DFT results

According to r2SCAN, Cl trapped at a vacancy of Zr in ZrB2 (space group P6/mmm) (Cl next to 4 B and 2 Zr) has a shortest Cl-B distance of 1.96 Å, a shortest Cl-Zr distance of 2.48 Å and a distance of Cl from the nearest ideal Zr site (a vacated one) of 0.85 Å.